Simulation summary

Se6 Sn1 Ti1 Zr1, 2D slab
functional: PBEsol
electron affinity χ: 5.39 eV

germanium selenide (GeSe), 2D slab, +2% biaxial strain in its plane
functional: PBE
electron affinity χ: 3.54 eV

ordered Mg₀.₅Cd₀.₅Cl₂, 2D slab, +1% uniaxial strain in its plane, at right angles to a shortest lattice vector
functional: PBEsol
electron affinity χ: 3.61 eV

WO2, sheet
functional: PBEsol
electron affinity χ: 4.96 eV

CuInTe2, sheet
functional: HSEsol
electron affinity χ: 3.85 eV

cadmium iodide (CdI₂), 2D slab, -1% biaxial strain in its plane
functional: PW91
electron affinity χ: 3.97 eV

SnSe, sheet
functional: RPBE
remark: doubtful: it relaxed to a cell whose proportions differ from the given one's by over 8%
electron affinity χ: 3.24 eV

Sb2 Se2 Te1, 2D slab
functional: LDA
remark: doubtful
electron affinity χ: 4.69 eV

lithium tetraiodoaluminate (LiAlI₄), 2D slab
functional: LDA
electron affinity χ: 4.53 eV

ordered InTe₀.₂₅Se₀.₆₂₅S₀.₁₂₅, 2D slab, +3% uniaxial strain in its plane, at right angles to a shortest lattice vector
functional: HSE06@PBE
electron affinity χ: 4.13 eV

Hf1 O2 S3 Se1 Zr1, 2D slab, +2% biaxial strain in its plane
functional: PBE
remark: doubtful
electron affinity χ: 3.96 eV

Bi1 S6 Sb3, 2D slab
functional: LDA
electron affinity χ: 5.27 eV

gallium telluride (GaTe), 2D slab
functional: PBE0@PBE
electron affinity χ: 3.20 eV

CrGeTe3, sheet, +2.4% biaxial strain in its plane
functional: r²SCAN
electron affinity χ: 4.57 eV

WS2, sheet
functional: HSE06@PBE
electron affinity χ: 3.39 eV

ordered In₀.₅Ga₀.₅S, 2D slab
functional: HSE03
remark: doubtful
electron affinity χ: 3.79 eV

ordered Mg₀.₅Zn₀.₅Br₂, 2D slab
functional: LDA
electron affinity χ: 3.75 eV

S1 Se1 W1, 2D slab, +0.8% biaxial strain in its plane
functional: HSE06@PBE
remark: doubtful
electron affinity χ: 3.16 eV

Cl2 N2 Sn1 Zr1, 2D slab
functional: HSE06@PBE
electron affinity χ: 5.17 eV

tungsten ditelluride (WTe₂), 2D slab
functional: r²SCAN
electron affinity χ: 3.74 eV

lead(II) oxide (PbO), 2D slab, +1.5% biaxial strain in its plane
functional: PBE0
electron affinity χ: 1.43 eV

As1 Cl2 P1 Sn2, 2D slab
functional: PBEsol+D3(BJ)
remark: doubtful
electron affinity χ: 4.31 eV

ordered PbSe₀.₅Te₀.₅, 2D slab
functional: PBE0@PBE
electron affinity χ: 3.10 eV

bismuth selenide (Bi₂Se₃), 2D slab
functional: HSE06@PBE
electron affinity χ: 4.95 eV